1. RbTaSe3 in C2/m, no spin: r2SCAN+rVV10 calculated density 6.09 g cm⁻³, cohesive energy of the solid 4.52 eV/atom
2. Cs$_{2}$Cu$_{2}$TiTe$_{4}$ in P4$_{2}$/mcm, No. 132: DFT-PBE calculated density 5.21 g cm⁻³, cohesive energy of the solid 3.33 eV/atom
3. NaFe$_{2}$O$_{3}$ in P2$_{1}$/m, No. 11: r2SCAN+U calculated density 4.78 g cm⁻³, formation energy ΔE$_{cp}$ relative to the most competing phases 15 meV per atom
4. ZrBrCl in Pnma, No. 62, NM calculation: r2SCAN+rVV10 calculated density 4.70 g cm⁻³, cohesive energy of the solid 4.66 eV/atom
5. TeO$_{2}$ in P4$_{2}$/ncm, No. 138: r2SCAN+rVV10 calculated density 5.18 g cm⁻³, formation energy ΔE$_{cp}$ relative to the most competing phases 31 meV per atom, cohesive energy of the solid 3.82 eV/atom [lab value: TeO2 (P41212): cohesive energy = 3.57 eV per atom (heats of formation); TeO2 (phase not stated): density = 5.91 g/cm³ (one of two forms listed, form not named)]
6. orthorhombic TlTcO4 in Pnma: DFT-r2SCAN calculated density 5.64 g cm⁻³, formation energy ΔE$_{cp}$ relative to the most competing phases 12 meV per atom, cohesive energy of the solid 4.74 eV/atom
7. Mn$_{2}$Ni$_{6}$H in P$\bar{3}$m1, No. 164: DFT-r2SCAN calculated density 8.36 g cm⁻³, formation energy ΔE$_{cp}$ relative to the most competing phases 29 meV per atom, cohesive energy of the solid 4.23 eV/atom, electronic DOS g(E$_{F}$) 0.61 per eV per atom
8. monoclinic AgSbS$_{2}$ in C2/c, No. 15: r2SCAN+rVV10 calculated density 5.25 g cm⁻³, formation energy ΔE$_{cp}$ relative to the most competing phases -4 meV per atom, cohesive energy of the solid 3.29 eV/atom [lab value: density = 5.29 g/cm³ (miargyrite, X-ray density from unit cell)]
9. SrGe2 in P-3m1: DFT-HSE06 calculated density 5.07 g cm⁻³, formation energy ΔE$_{cp}$ relative to the most competing phases -55 meV per atom
10. KTcN2 in P41212: r2SCAN+rVV10 calculated density 3.94 g cm⁻³, formation energy ΔE$_{cp}$ relative to the most competing phases 2 meV per atom, cohesive energy of the solid 4.61 eV/atom, electronic DOS g(E$_{F}$) 0.40 per eV per atom
11. trirutile-type Li$_{2}$TiF$_{6}$: DFT-r2SCAN calculated density 3.08 g cm⁻³, cohesive energy of the solid 4.96 eV/atom
12. K5As2O4(N3)3 in P1: DFT (LDA) calculated density 2.57 g cm⁻³